First-principles data

We ran r2SCAN on rhombohedral Ac1 B2 O6 Sc1 (R-3) and found that its m* of holes parallel to the (001) plane is 3.7 mₑ and its hole mass parallel to the c-axis is 17 mₑ. We ran r2SCAN on monoclinic Bi1 F1 Mo1 O4 (P21/c) and found that its hole effective mass at 8 degrees from the direction perpendicular to the bc plane is 1.5 mₑ, its mh at 8° to [001] is 2.2 mₑ and its m*h,b is 11 mₑ. When Sr2Sb2O2Te3 (C2/m) is calculated with r²SCAN+rVV10, the hole effective mass at 11 degrees from the direction perpendicular to the bc plane is 0.14 mₑ, the m*h,b is 0.26 mₑ and the mh at 11° to [001] is 0.86 mₑ. When rhombohedral yttrium nickel titanium oxide Y2NiTiO6 (R3) is calculated with r²SCAN+U, the m* of holes parallel to the (001) plane is 8.1 mₑ and the hole mass parallel to the c-axis is 7.4 mₑ. When orthorhombic rubidium lithium silver chloride RbLiAg2Cl4 (I222) is calculated with r²SCAN+rVV10, the a-axis hole effective mass is 0.74 mₑ, the m*h,b is 0.83 mₑ and the hole mass parallel to the c-axis is 1.5 mₑ. We ran r²SCAN+U on monoclinic zinc tantalum vanadium oxide Zn2Ta2VO8 (C2/c) and found that its m*h,b is 4.2 mₑ. We ran r2SCAN on monoclinic K1 O7 P2 Yb1 (P21/c) and found that its m*h,b is 8.2 mₑ, its mh at 6° to [001] is 20 mₑ and its hole effective mass at 6 degrees from the direction perpendicular to the bc plane is 21 mₑ. When hexagonal B2 O12 Rb3 Ta3 (P-62m) is calculated with r2SCAN, the m* of holes parallel to the (001) plane is 12 mₑ and the hole mass parallel to the c-axis is 2.4 mₑ. When tetragonal Ge1 Mg1 P2 (P-4m2) is calculated with r2SCAN, the m* of holes parallel to the (001) plane is 0.47 mₑ and the hole mass parallel to the c-axis is 1.5 mₑ. When monoclinic Li1 Pb1 S3 Sb1 (P21/m) is calculated with r2SCAN, the hole effective mass at 7 degrees from the crystallographic a direction is 0.37 mₑ, the m*h,b is 0.47 mₑ and the hole effective mass mh* at 7° from the (001) normal is 1.5 mₑ. When tetragonal Ge1 In2 Te4 (I-4) is calculated with r²SCAN+rVV10, the m* of holes parallel to the (001) plane is 0.70 mₑ and the hole mass parallel to the c-axis is 2.0 mₑ. When orthorhombic lithium iron oxide LiFeO2 (Pna21) is calculated with r²SCAN+U, the m*h,b is 3.4 mₑ, the hole mass parallel to the c-axis is 3.8 mₑ and the a-axis hole effective mass is 4.2 mₑ. When monoclinic lithium gallium osmium oxide Li4GaOsO6 (C2) is calculated with r2SCAN, the m*h,b is 2.8 mₑ, the hole effective mass along a direction 11° from [10−1] is 6.5 mₑ and the hole effective mass along a direction 11° from [101] is 9.7 mₑ. We ran r2SCAN on monoclinic cesium lead vanadium oxide CsPbVO4 (P21/m) and found that its a-axis hole effective mass is 1.2 mₑ and its m*h,b is 3.3 mₑ. When BaZn3(BO3)2F2 (P-3) is calculated with r2SCAN, the m* of holes parallel to the (001) plane is 2.5 mₑ. We ran r²SCAN+rVV10 on tetragonal ordered RbI0.25Br0.75 (I4/mmm) and found that its m* of holes parallel to the (001) plane is 1.9 mₑ and its hole mass parallel to the c-axis is 21 mₑ.